Computed values

BaGeZn in P6<sub>3</sub>/mmc, #194 | r2SCAN meta-GGA | DOS within ~0.2 eV of E<sub>F</sub> 0.199 states/eV per atom
CoRuSc<sub>2</sub> in Fm-3m, #225 | HSE06 hybrid DFT | DOS within ~0.2 eV of E<sub>F</sub> 0.447 states/eV per atom | average v<sub>F</sub> 7.139 10⁵ m/s
indium(I) selenide (In<sub>2</sub>Se) in P-3m1, #164 | optB86b-vdW | DOS within ~0.2 eV of E<sub>F</sub> 0.298 states/eV per atom | average v<sub>F</sub> 8.272 10⁵ m/s
SeSn<sub>3</sub>Te<sub>2</sub> in R32, #155 | DFT (PBEsol) | DOS within ~0.2 eV of E<sub>F</sub> 0.369 states/eV per atom
Cs<sub>2</sub>F<sub>5</sub>Zn in P4/mmm, #123, under biaxial strain of +1% in the (001) plane | DFT (PBEsol) (remark: doubtful: the average over energy may be far from the value at the Fermi level itself, and can even change the other way) | DOS within ~0.2 eV of E<sub>F</sub> 0.873 states/eV per atom
anti-CdI2-type Ti2O in P-3m1, +1% uniaxial strain along [1-100] | r2SCAN meta-GGA | DOS within ~0.2 eV of E<sub>F</sub> 0.323 states/eV per atom | average v<sub>F</sub> 4.224 10⁵ m/s | total energy per atom referenced to zero strain 1.068 meV atom⁻¹ | uniaxial normal stress (compression negative) 2.906 GPa
CoInSi in P2<sub>1</sub>/m, #11 | HSE06 hybrid DFT | DOS within ~0.2 eV of E<sub>F</sub> 0.396 states/eV per atom
fluorite-type AuIn<sub>2</sub>, uniaxial [111] strain of +1.6%, laterally clamped | r2SCAN meta-GGA | DOS within ~0.2 eV of E<sub>F</sub> 0.338 states/eV per atom | average v<sub>F</sub> 11.93 10⁵ m/s | total energy per atom referenced to zero strain 1.272 meV atom⁻¹ | uniaxial normal stress (compression negative) 1.289 GPa